formula, method, result
monolayer GaGeTe stacked on monolayer MoSeS, HSE06 with r²SCAN's spin-orbit shift, computed band gap of MoSeS 1.94 eV; computed band gap of GaGeTe 1.58 eV
PtSeS on WSSe, HSE06 with r²SCAN's spin-orbit shift, computed band gap of WSSe 1.90 eV; computed band gap of PtSeS 2.11 eV
monolayer In2Se3-tet stacked on monolayer HfNCl, HSE06 with r²SCAN's spin-orbit shift, computed band gap of HfNCl 3.37 eV; computed band gap of In2Se3-tet 1.50 eV
monolayer HfSSe stacked on monolayer In2Se3-tet, HSE06 with r²SCAN's spin-orbit shift, computed band gap of In2Se3-tet 1.50 eV; computed band gap of HfSSe 1.41 eV